{"compound": "4H-CSi", "system": "N–O complex (N_i–O_i), lowest formation energy configuration for each q", "method": "HSE06", "remark": "not checked against measurements", "transition level above the valence band top at a hydrostatic volume change of -1.5% (+2/+1) [eV]": 0.425, "transition level above the valence band top at a hydrostatic volume change of +1.5% (+2/+1) [eV]": 0.406, "transition level above the valence band top at -2% biaxial strain in the (001) plane (+2/+1) [eV]": 0.339, "transition level above the valence band top at +2% biaxial strain in the (001) plane (+2/+1) [eV]": 0.325, "transition level above the valence band top at -1% strain under uniaxial stress along [100] in the most favourable orientation (+2/+1) [eV]": 0.340, "transition level above the valence band top at +1% strain under uniaxial stress along [100] in the most favourable orientation (+2/+1) [eV]": 0.374}
{"compound": "non-polar orthorhombic (Pbcn) HfO2 with Si on 6.25% of the cation sites, with the dopants filling adjacent cation planes in turn, normal to the polar phase's b axis", "system": "fully relaxed Hf30Si2O64 supercell", "method": "HSE06 on r2SCAN+rVV10 geometries", "remark": "not checked against measurements", "energy relative to the polar Pca21 phase [meV per formula unit]": -17.9}
{"compound": "MoSi2", "space_group": "I4/mmm", "system": "free-standing 1.81 nm thick (110) film, 8 atomic layers", "method": "PBEsol + non-self-consistent spin-orbit coupling on rescaled r2SCAN geometries", "density of states at the Fermi level [states/(eV atom)]": 0.350}
{"compound": "InGaZnO4 (amorphous, low density, 4.75 g/cm³)", "system": "Ga atom (neighbours O at 1.80, 1.85, 1.91 and 1.92 Å; nearest metal Zn at 2.81 Å; 4.33 Å from the defect) at an O vacancy (charge +1; the missing O was bonded to 3 In; nearest metals In at 2.0 Å, In at 2.3 Å, In at 2.4 Å, Ga at 3.3 Å and Ga at 3.7 Å)", "method": "r2SCAN", "remark": "a learned potential made the glass; this form is never the stable one in HSE06", "net s spin on the atom (in its PAW sphere) [electrons]": 0.005, "net p spin on the atom (in its PAW sphere) [electrons]": 0.008, "net d spin on the atom (in its PAW sphere) [electrons]": 0.002}
{"compound": "(-111)-oriented monoclinic HfO2 after surface hydroxylation (2.3 × 10¹⁴ terminal and 2.3 × 10¹⁴ bridging OH groups/cm²)", "system": "C atom (bonded to 3 H and C; one of 4 alike) of intact adsorbed Si(OEt)4, coverage = 0.76/nm2", "method": "r2SCAN ΔSCF on r2SCAN+rVV10 geometries", "remark": "not checked against measurements", "core-level C 1s binding-energy shift (relative to C bonded to 3 H and C in gaseous Si(OEt)4) [eV]": -0.70, "initial-state part of the C 1s shift (relative to C bonded to 3 H and C in gaseous Si(OEt)4) [eV]": 0.41, "final-state (screening) part of the C 1s shift (relative to C bonded to 3 H and C in gaseous Si(OEt)4) [eV]": -1.11}
{"compound": "parallel two-layer InSe with the top layer sliding from BccB to CaaC over an AbbA bottom layer", "system": "-1% in-plane biaxial strain, sites labeled bottom to top, uppercase for anions and lowercase for cations", "method": "LDA", "remark": "not checked against measurements", "energy of a shear domain wall (Frenkel-Kontorova model) [eV/nm]": 0.678, "energy of a tensile domain wall (Frenkel-Kontorova model) [eV/nm]": 1.150, "width of a tensile domain wall (Frenkel-Kontorova model) [nm]": 5.77}
{"compound": "Si", "system": "Al–vacancy complex (Al_Si–v_Si), N↑ − N↓ equivalent to 1 μB at q = 0 and 2 μB at q = -1", "method": "DD-r2SCAN", "remark": "the spin is unsure; such values missed their lab check", "emission width at 0 K (electron capture at charge 0) [eV]": 0.07, "emission width at 0 K (hole capture at charge -1) [eV]": 0.04}
{"compound": "β-N4Si3", "space_group": "P6_3/m, no. 176", "system": "S at the N position (S_N), -3 charge state, on the nitrogen site with 3 silicon neighbors between 1.73 and 1.74 Å", "method": "r2SCAN", "Bader charge of Si (one atom 1.4 Å from the defect's centre) [e]": 2.38, "Bader charge of Si (mean over 2 atoms 2.1 Å from the defect's centre) [e]": 1.87, "Bader charge of Si (one atom 2.5 Å from the defect's centre) [e]": 3.02, "Bader charge of N (mean over 4 atoms 2.6 Å from the defect's centre) [e]": -2.28, "Bader charge of N (one atom 3.3 Å from the defect's centre, the lower in value of 2 sorts there) [e]": -2.34, "Bader charge of N (one atom 3.3 Å from the defect's centre, the higher in value of 2 sorts there) [e]": -2.26}